DFT results

r2SCAN predicts that an H atom (of a hydroxyl; nearest O at 1.048 and 1.47 Å; its O has In at 2.17 Å (which has 6 O), In at 2.19 Å (3 O)) at interstitial H (charge -1; as a hydroxyl; nearest metals Ga at 2.2 Å, In at 2.6 Å, In at 2.6 Å, Zn at 2.9 Å and In at 3.4 Å) in amorphous InGaZnO4 (cooled at 270 K/ps) (remark: such values missed their lab check, which had only other elements; a learned potential made the glass; it may ionize in a larger cell; metals trap two of the electrons, and in HSE06 such forms are almost never as stable as charge +1) has a ²H C_Q of 0.106 MHz and an EFG asymmetry parameter η of 0.23.